Computed values

[r2SCAN meta-GGA] La3MnSi2 in Pnma: mean atoms-in-molecules (AIM) charge on La = 1.23 e, mean atoms-in-molecules (AIM) charge on Mn = -0.15 e, mean atoms-in-molecules (AIM) charge on Si = -1.77 e
[r2SCAN meta-GGA] Ag₇Hf₆F₃₁ (silver hafnium fluoride) in R-3, no. 148: electron effective mass in the ab plane = 0.64 m0, c-axis electron effective mass = 0.68 m0
[r2SCAN meta-GGA] Ba-Pd-Ag compound Ba₃Pd₂Ag in R-3c, no. 167: mean atoms-in-molecules (AIM) charge on Ba = 1.10 e, mean atoms-in-molecules (AIM) charge on Pd = -1.21 e, mean atoms-in-molecules (AIM) charge on Ag = -0.89 e
[r2SCAN meta-GGA] Y-Cu-Zn compound Y₆CuZn₅ in Immm, no. 71: L* = 74, a* coordinate in CIELAB color space = 1, yellowness (b*) = 1, C*ab = 1
[r2SCAN meta-GGA] Sr₂ScCrAsO₃ in P4/nmm, no. 129: bulk modulus = 89 GPa
[r2SCAN shifted to the HSE06 gap] Na₂BeGeSe₄ in I-4, no. 82: n(0) = 2.33, electronic dielectric constant = 5.42, n at 589 nm = 2.49, long-wavelength Δn = 0.074, birefringence Δn at 589 nm = 0.069, Abbe number = 10
[r2SCAN meta-GGA] Np-Ru compound NpRu₂ in Fd-3m, no. 227: optical absorption per unit volume of a small spherical particle in water between 400 and 700 nm = 9.6 μm²/μm³, optical absorption per unit volume of a small spherical particle in water between 700 and 1350 nm = 2.7 μm²/μm³
[r2SCAN meta-GGA] Sr-Ni-Cu-Ga compound SrNiCuGa in R3m, no. 160: Sr 4d projected DOS at the Fermi level (states/eV per Sr atom) = 0.34, Ni 3d projected DOS at the Fermi level (states/eV per Ni atom) = 0.55, Cu 3d projected DOS at the Fermi level (states/eV per Cu atom) = 0.11, Ga 4s projected DOS at the Fermi level (states/eV per Ga atom) = 0.034, Ga 4p projected DOS at the Fermi level (states/eV per Ga atom) = 0.62
[r2SCAN meta-GGA] Y8BSe4S3 in R-3m: interband contribution to ε2 at 0.5 eV = 55, interband contribution to ε2 at 0.75 eV = 22, interband contribution to ε2 at 1 eV = 11, interband contribution to ε2 at 1.25 eV = 9.7, interband contribution to ε2 at 1.5 eV = 9.6, interband contribution to ε2 at 2 eV = 5.4
[HSE06 hybrid DFT] ZnBeTe₂ (zinc beryllium telluride) in P-4m2, no. 115: calculated band-gap energy = 2.53 eV
[r2SCAN meta-GGA] CuCrIrO₆ (copper chromium iridium oxide) in P-31c, no. 163: atomic volume = 10.2 Å³/atom
[r2SCAN meta-GGA] Mn-Fe compound Mn₂Fe in Cmcm, no. 63: number of 3d electrons per manganese atom in filled states = 5.7, centre of gravity of the occupied Mn 3d states with respect to the Fermi energy = -2.87 eV, number of 3d electrons per iron atom in filled states = 6.8, centre of gravity of the occupied Fe 3d states with respect to the Fermi energy = -2.56 eV
[r2SCAN+rVV10] C6H4Cl2N2NiS in Pmma: C11 = 72.5 GPa, C12 = 11.3 GPa, C13 = 17.3 GPa, C22 = 53.9 GPa, C23 = 9.0 GPa, C33 = 31.6 GPa
[r2SCAN meta-GGA] Cu₄Te₅Se in Pmmn, no. 59: mean atoms-in-molecules (AIM) charge on Cu = 0.30 e, mean atoms-in-molecules (AIM) charge on Te = -0.12 e, mean atoms-in-molecules (AIM) charge on Se = -0.59 e
[r2SCAN+U shifted to the HSE06 gap] RaCo2(PO4)2 in R-3: ordinary refractive index at 589 nm = 1.77, nc(589 nm) = 1.76
[r2SCAN meta-GGA] Ag-Zn-Al compound Ag₃ZnAl₃ in R3m, no. 160: resistivity–mean free path product along the worst axis = 14.0 ×10⁻¹⁶ Ω m²
[r2SCAN meta-GGA] Ca2Ga3Al in Cm: reflectivity for light of wavelength 450 nm = 63 %, reflectivity for light of wavelength 550 nm = 58 %, reflectivity for light of wavelength 633 nm = 55 %, reflectivity for light of wavelength 650 nm = 55 %
[r2SCAN meta-GGA] Ca₂ScF₇ (calcium scandium fluoride) in P2₁/c, no. 14: mean atoms-in-molecules (AIM) charge on Ca = 1.72 e, mean atoms-in-molecules (AIM) charge on Sc = 2.24 e, mean atoms-in-molecules (AIM) charge on F = -0.81 e
[r2SCAN meta-GGA] Mn-Fe-Ru-Ga compound MnFeRu₄Ga₂ in P4/mmm, no. 123: dNN(Fe–Ru) = 2.58 angstrom, dNN(Mn–Ru) = 2.58 angstrom, dNN(Ru–Ga) = 2.58 angstrom
[r2SCAN+rVV10] HgCdGeSe₄ in I-4, no. 82: C11 = 58.3 GPa, C12 = 38.6 GPa, C13 = 28.1 GPa, C33 = 45.7 GPa, C44 = 22.5 GPa, C66 = 32.6 GPa
[r2SCAN meta-GGA] U₃B₂C₄ in Immm, no. 71: mean U Bader volume = 16.9 Å^3, mean B Bader volume = 5.4 Å^3, mean C Bader volume = 12.1 Å^3
[r2SCAN+rVV10] Rb₃Ac₂ScS₆ (rubidium actinium scandium sulfide) in C2/m, no. 12: me* (DOS) = 1.1 m0, effective density of states in the conduction band at 300 K = 2.9e+19 cm^-3, E_CB2 − E_CB1 = 0.31 eV, effective hole mass = 2.5 m0, mh* (DOS) = 3.8 m0, valence band effective density of states Nv at 300 K = 1.9e+20 cm^-3
[r2SCAN meta-GGA] Fe-Pd-Cu compound Fe₄Pd₅Cu in P4/mmm, no. 123: Drude plasma frequency = 6.38 eV, Fermi velocity vF (rms) = 5.76 ×10⁵ m/s, product of electrical resistivity ρ and carrier mean free path λ = 8.66 ×10⁻¹⁶ Ω m², lowest plasma frequency ωp = 6.12 eV, max. plasma freq. = 6.50 eV, product of bulk resistivity and mean free path (ρ0λ) along the optimal axis = 7.44 ×10⁻¹⁶ Ω m²
[r2SCAN meta-GGA] Th-Au compound Th₂Au in I4/mcm, no. 140: mean Th Bader volume = 28.9 Å^3, mean Au Bader volume = 26.0 Å^3
[r2SCAN meta-GGA] Ta₄CoB (tantalum cobalt boride) in P4/mcc, no. 124: Ta-site Vzz = 12.7 ×10²¹ V/m², EFG asymmetry parameter η at the Ta site = 0.48, magnitude of the Ta quadrupole coupling constant = 975 MHz, highest Ta NQR frequency = 204 MHz, Co-site Vzz = -0.31 ×10²¹ V/m², EFG asymmetry parameter η at the Co site = 0.00
[r2SCAN meta-GGA] TiTaMn₂Ir₂Al₂ in P-4m2, no. 115: electronic density of states N(EF) with SO coupling = 0.06 per eV per atom, E_coh with spin-orbit coupling = 5.48 eV atom⁻¹
[r2SCAN meta-GGA] Sc-Cu compound ScCu in Cmcm, no. 63: mean atoms-in-molecules (AIM) charge on Sc = 1.48 e, mean atoms-in-molecules (AIM) charge on Cu = -1.48 e
[r2SCAN+rVV10] Na3RuCl7 in Cm, 99Ru Mössbauer spectrum: ruthenium isomer shift referenced to metallic ruthenium = -0.39 mm/s, Ru quadrupole interaction eQV_zz = 1.54 mm/s, Ru-site Vzz = 19.9 ×10²¹ V/m², EFG asymmetry parameter η at the Ru site = 0.23
[r2SCAN meta-GGA] TiV₃Ge₂C₂ in P3m1, no. 156: formation enthalpy = -0.62 eV atom⁻¹
[r2SCAN+U] CaCoSnO4 in Imma: shear elastic modulus = 34.1 GPa, Young's modulus E = 94.5 GPa, Poisson's ratio = 0.38, calculated density = 5.07 g/cc, K = 136 GPa, A^U = 3.5
[r2SCAN meta-GGA] YZr2Pd9 in P4/mmm: shear elastic modulus = 81.4 GPa, Young's modulus E = 210 GPa, Poisson's ratio = 0.29, calculated density = 10.4 g/cc, K = 168 GPa, A^U = 0.17
[r2SCAN with spin–orbit coupling] Zn₂Mn(PO₄)₂ in P2₁/c, no. 14: magnetocrystalline anisotropy energy per unit volume = 0.034 MJ/m³, MCA energy = 0.035 meV per magnetic atom